Calculated properties

formula; case; functional; remark; result
bcc tungsten (110) junction containing 12.3 carbon atoms per square nanometre at the interface; stack given from the bottom upwards, close-packed rows aligned; r²SCAN; "this method missed its lab check; an idealized interface; the parted faces rebuild"; W_sep,min 5.14 J m⁻²
Σ33 (714)[11-2] symmetric tilt grain boundary in rock-salt TiN; -; GGA-PBEsol; not checked against measurements; work of separation of the interface 2.81 J m⁻²